Simulation summary

According to HISS, the (11-20) surface of Sc4Pt2CuZn (space group R-3m) (11.5 Å film) has a calculated band gap of 0.0 eV.
According to r2SCAN, Zn₃Pd₅ (space group Cmmm) has a calculated band gap of 0.0 eV.
At the PBEsol level, the (110) surface of HfZrAg2 (space group P4mm) (4.8 Å film) shows a calculated band gap of 0.0 eV.
At the HSE06 level, FeIr₂Pd(112̄0) surface (space group R3m) (6.7 Å thick layer) shows a calculated band gap of 0.0 eV.